DFT results

| crystal | case | theory | remark | shortest N–Si interatomic distance [angstrom] | N–Si stretching force constant for the nearest Si atom [eV/Å²] | 2nd shortest N-Si interatomic distance around N [angstrom] | k_stretch(N–Si) for the 2nd closest Si atom to N [eV/Å²] | distance between N and its 3rd closest Si neighbor [angstrom] | N–Si stretching force constant for the 3rd nearest Si atom [eV/Å²] |
|---|---|---|---|---|---|---|---|---|---|
| Si | interstitial N (N_i), neutral charge state with 1 unpaired electron | HSE06 | from a small supercell, whose images affect the defect strongly | 1.72 | 20.8 | 1.76 | 14.5 | 1.77 | 14.1 |